Formula; Symmetry; System; Method; Remark; Result
ThSi2-type YSi2; -; +0.5% (001) biaxial strain; PET-OMat-S (machine-learned potential); -; "E(ε) − E(0) 0.261 meV per atom; average in-plane stress (tensile positive) 0.415 GPa"
InN; F-43m; +2% uniaxial strain along [110], other dimensions held; DFT-LDA; -; "E(ε) − E(0) 4.090 meV per atom; stress along the uniaxial loading direction (positive for tension) 4.635 GPa"
CsRbLi2I4 (cesium rubidium lithium iodide); No. 44; +2% (100) biaxial strain; r2SCAN meta-GGA; -; "E(ε) − E(0) 2.347 meV per atom; average in-plane stress (tensile positive) 0.443 GPa"
HRhS2; No. 31; +2% (010) biaxial strain; r2SCAN+rVV10; -; "E(ε) − E(0) 6.841 meV per atom; average in-plane stress (tensile positive) 3.482 GPa"
NbRu2Al; Fm-3m; +1% uniaxial strain along [111]; HSE06 hybrid DFT; -; "E(ε) − E(0) 1.643 meV per atom; stress along the uniaxial loading direction (positive for tension) 3.626 GPa"
SnSiGe2; No. 115; -1.5% (001) biaxial strain; SCAN; -; "E(ε) − E(0) 4.500 meV per atom; average in-plane stress (tensile positive) -1.950 GPa"
Si3C; P-4m2; +1.6% biaxial strain in the (001) plane; PBEsol+D3(BJ); -; "E(ε) − E(0) 4.041 meV per atom; average in-plane stress (tensile positive) 3.131 GPa"
PbCdSn2Se4 (lead cadmium tin selenide); No. 10; +1.5% uniaxial deformation along [100]; HSE06 hybrid DFT; -; "E(ε) − E(0) 0.950 meV per atom; stress along the uniaxial loading direction (positive for tension) 0.793 GPa"
SnAg2GeBr6; No. 146; -4.5% uniaxial deformation along [0001]; DFT (PBEsol); -; "E(ε) − E(0) 2.460 meV per atom; stress along the uniaxial loading direction (positive for tension) -0.587 GPa"
Ga2NP; No. 160; +3% (0001) biaxial strain; DFT-LDA; -; "E(ε) − E(0) 18.84 meV per atom; average in-plane stress (tensile positive) 6.225 GPa"
MgCN2; No. 166; -1% (0001) biaxial strain; MACE-MPA-0 (machine-learned potential); -; "E(ε) − E(0) 1.631 meV per atom; average in-plane stress (tensile positive) -2.301 GPa"
rock salt MgSe; No. 225; +1.2% uniaxial deformation along [001]; PBEsol+D3; -; "E(ε) − E(0) 1.110 meV per atom; stress along the uniaxial loading direction (positive for tension) 1.444 GPa"
wolframite-type TaScO4; -; under uniaxial strain of -3% in the [010] direction, other dimensions fixed; DFT (PBEsol); -; "E(ε) − E(0) 8.416 meV per atom; stress along the uniaxial loading direction (positive for tension) -7.806 GPa"
ZnHg2CdTeS3; No. 38; [010]–[001] shear strain: +4.5%; DFT (PBEsol); -; "E(ε) − E(0) 4.508 meV per atom; stress in shear 1.249 GPa"
open-framework Si (Si24); -; +1% biaxial strain in (010), no Poisson relaxation; DFT-LDA; -; "E(ε) − E(0) 2.500 meV per atom; average in-plane stress (tensile positive) 1.856 GPa"
AgTlTe (silver thallium telluride); No. 62; +1.6% biaxial strain in (001), no Poisson relaxation; r2SCAN meta-GGA; -; "E(ε) − E(0) 3.595 meV per atom; average in-plane stress (tensile positive) 1.208 GPa"
FrAgCu2Se2 (francium silver copper selenide); No. 12; +2% biaxial strain in (010), no Poisson relaxation; r2SCAN+D3(BJ); -; "E(ε) − E(0) 3.233 meV per atom; average in-plane stress (tensile positive) 0.783 GPa"
2H-AlCuO2; No. 194; +2% biaxial strain in (11-20), no Poisson relaxation; DFT (PBEsol); -; "E(ε) − E(0) 11.52 meV per atom; average in-plane stress (tensile positive) 9.597 GPa"
3C-SiC; No. 216; [110]–[001] shear strain: +2.25%; r2SCAN+D4; -; "E(ε) − E(0) 4.281 meV per atom; stress in shear 5.937 GPa"
Mg5ZnTe6; P-31m; -2% uniaxial strain along [0001]; r2SCAN meta-GGA; -; "E(ε) − E(0) 2.879 meV per atom; stress along the uniaxial loading direction (positive for tension) -1.778 GPa"
chalcopyrite SnCdSb2; -; +2.4% (100) biaxial strain; DFT (PBEsol); -; "E(ε) − E(0) 5.939 meV per atom; average in-plane stress (tensile positive) 1.155 GPa"
CdBeSi2As4; No. 82; -1.5% uniaxial deformation along [001]; WC; -; "E(ε) − E(0) 1.136 meV per atom; stress along the uniaxial loading direction (positive for tension) -1.113 GPa"
Mg2Zn3S4Te; R3m; -1.5% biaxial strain in the (0001) plane; DFT-LDA; -; "E(ε) − E(0) 3.823 meV per atom; average in-plane stress (tensile positive) -1.908 GPa"
Mg2C3 (magnesium carbide); No. 58; -1.2% (001) biaxial strain; PET-OMat-S (machine-learned potential); -; "E(ε) − E(0) 2.236 meV per atom; average in-plane stress (tensile positive) -2.216 GPa"
D019 Co3W; -; -2% uniaxial deformation along [0001]; BEEF-vdW; doubtful; "E(ε) − E(0) 7.068 meV per atom; stress along the uniaxial loading direction (positive for tension) -9.501 GPa"
intermetallic NbV3Ni8; No. 71; +1% (001) biaxial strain; CHGNet 0.3.0 (machine-learned potential); -; "E(ε) − E(0) 2.371 meV per atom; average in-plane stress (tensile positive) 2.937 GPa"
MgZnO2 (magnesium zinc oxide); No. 160; +2% biaxial strain in (0001), no Poisson relaxation; PET-MAD-S 1.6 (machine-learned potential); -; "E(ε) − E(0) 9.477 meV per atom; average in-plane stress (tensile positive) 6.085 GPa"
4H-Ag; No. 194; -2% (0001) biaxial strain; r2SCAN meta-GGA; doubtful; E(ε) − E(0) 8.920 meV per atom
intermetallic Ba2AgCu; No. 160; -2% (11-20) biaxial strain; MACE-MPA-0 (machine-learned potential); -; "E(ε) − E(0) 2.747 meV per atom; average in-plane stress (tensile positive) -0.576 GPa"
intermetallic In4Sn; No. 12; +1.5% (001) biaxial strain; DFT (PBEsol); doubtful; E(ε) − E(0) 3.217 meV per atom
InAl2As3; Imm2; -1.2% biaxial strain in the (001) plane; GFN1-xTB (tight binding); -; "E(ε) − E(0) 1.285 meV per atom; average in-plane stress (tensile positive) -0.778 GPa"
Ca2AsPS6; R3; -0.5% biaxial strain in the (0001) plane; vdW-DF3-opt2; -; "E(ε) − E(0) 0.339 meV per atom; average in-plane stress (tensile positive) -0.437 GPa"